Simulation summary

V_O + N near the interface of a-SiO₂ on a-InGaZnO₄, in the amorphous SiO₂, 5.6 Å away from interface 1 / DFT (r2SCAN) (remark: one site in one model; a metastable level in HSE06; the same calculation in HSE06 missed its lab check) / +2/+1 CTL referenced to the VBM of amorphous InGaZnO₄: 0.73 eV / +1/0 CTL referenced to the VBM of amorphous InGaZnO₄: 0.03 eV
N on O's site with added F near the interface of amorphous Al2O3 on amorphous InGaZnO4, 6.5 Å into the amorphous InGaZnO4 from interface 1 / hybrid DFT (HSE06) (remark: one site in one model; the glass itself may hold the carrier; includes a wider rearrangement of the stack; this method missed its lab check) / +2/+1 CTL referenced to the VBM of amorphous InGaZnO₄: 2.40 eV